DFT results

Within r2SCAN+rVV10, perovskite CaTiO3 with 1 Na for Ca and 1 Nb for Ti in 8 formula units (one quasi-random cell, stress-free, space group P1, pseudocubic axes a ≤ b ≤ c) (remark: not checked against measurements; the perovskite cell's tilts and polarity may come from its cation order; the cell is polar, so this may be a frozen ferroelectric's response; includes local shifts around the defects) is found to have an ionic polarization calculated from formal charges of 12.0 μC cm⁻². perovskite CaTiO3 with 1 Ga for Ti and 1 Ta for Ti in 8 formula units (lowest arrangement found, stress-free, space group P1, pseudocubic axes a ≤ b ≤ c) was studied in r2SCAN+rVV10 (remark: not checked against measurements; the cell is polar, so this may be a frozen ferroelectric's response; includes local shifts around the defects), where its ionic polarization calculated from formal charges equals 3.4 μC cm⁻². Within PBEsol, perovskite BaTiO3 with 1 K for Ba and 1 Ta for Ti in 8 formula units (one quasi-random cell, stress-free, space group Cm, pseudocubic axes a ≤ b ≤ c) (remark: not checked against measurements; the cell is polar, so this may be a frozen ferroelectric's response; includes local shifts around the defects) is found to have an ionic polarization calculated from formal charges of 20.3 μC cm⁻². the Ba4Ti3O10 member of the Ruddlesden-Popper homologous series (stress-free, space group Fmm2, the ideal Ruddlesden-Popper cell's axes a ≤ b) was studied in LDA (remark: not checked against measurements; the cell is polar, so this may be a frozen ferroelectric's response), where its ionic polarization calculated from formal charges equals 9.5 μC cm⁻². Within PBEsol, (Bi, Li) co-doped BaZrO3 perovskite (1 Bi and 1 Li on Ba sites per 8 f.u.) (lowest arrangement found, stress-free, space group P4mm, pseudocubic axes a ≤ b ≤ c) (remark: not checked against measurements; the cell is polar, so this may be a frozen ferroelectric's response; includes local shifts around the defects) is found to have an ionic polarization calculated from formal charges of 22.8 μC cm⁻². Within PBEsol, rutile-type TiO2 with 1 substitutional B on the Ti sublattice and 1 interstitial H per 16-formula-unit cell (lowest arrangement found, stress-free, space group P1, the ideal rutile cell's axes a ≤ b) (remark: not checked against measurements; the rutile cell can't hold a distortion that may lower it; the cell is polar, so this may be a frozen ferroelectric's response; undoped rutile TiO2 comes out much too soft; includes local shifts around the defects) is found to have an ionic polarization calculated from formal charges of 20.4 μC cm⁻². (Ca, Hf) co-substituted perovskite BaTiO3 (2 Ca on Ba sites and 2 Hf on Ti sites per 8 formula units) (one quasi-random cell, stress-free, space group Cm, pseudocubic axes a ≤ b ≤ c) was studied in PBEsol (remark: not checked against measurements; the cell is polar, so this may be a frozen ferroelectric's response; its symmetry isn't settled; includes local shifts around the defects), where its ionic polarization calculated from formal charges equals 31.4 μC cm⁻². rutile TiO2 with 1 La for Ti and 1 Sb for Ti in 16 formula units (lowest arrangement found, stress-free, space group P1, the ideal rutile cell's axes a ≤ b) was studied in LDA (remark: not checked against measurements; the rutile cell is partly reconstructed; the rutile cell can't hold a distortion that may lower it; the cell is polar, so this may be a frozen ferroelectric's response; undoped rutile TiO2 comes out much too soft; includes local shifts around the defects), where its ionic polarization calculated from formal charges equals 12.2 μC cm⁻². Within r2SCAN+rVV10, a (001) superlattice of perovskite SrTiO3 and SrZrO3 (3 and 1 cation planes in turn, stress-free, space group Pc, pseudocubic axes a ≤ b) (remark: not checked against measurements; the cell is polar, so this may be a frozen ferroelectric's response; its symmetry isn't settled; omits the quantum motion that keeps real SrTiO3 non-polar) is found to have an ionic polarization calculated from formal charges of 13.9 μC cm⁻². (Na, Ta) co-substituted perovskite CaTiO3 (4 Na on Ca sites and 4 Ta on Ti sites per 8 formula units) (one quasi-random cell, stress-free, space group P1, pseudocubic axes a ≤ b ≤ c) was studied in PBEsol (remark: not checked against measurements; the perovskite cell's tilts and polarity may come from its cation order; the cell is polar, so this may be a frozen ferroelectric's response; includes local shifts around the defects), where its ionic polarization calculated from formal charges equals 9.2 μC cm⁻². Within r2SCAN+rVV10, defective BaTiO3 in the perovskite structure with 1 O vacancy and 2 Ba-site Na per 8 f.u. (lowest arrangement found, stress-free, space group Pm, pseudocubic axes a ≤ b ≤ c) (remark: not checked against measurements; the cell is polar, so this may be a frozen ferroelectric's response; includes local shifts around the defects) is found to have an ionic polarization calculated from formal charges of 24.7 μC cm⁻². perovskite CaTiO3 with 1 substitutional Sc_Ti and 1 interstitial H in 8 formula units (lowest arrangement found, stress-free, space group P1, pseudocubic axes a ≤ b ≤ c) was studied in PBEsol (remark: not checked against measurements; the cell is polar, so this may be a frozen ferroelectric's response; includes local shifts around the defects), where its ionic polarization calculated from formal charges equals 10.8 μC cm⁻².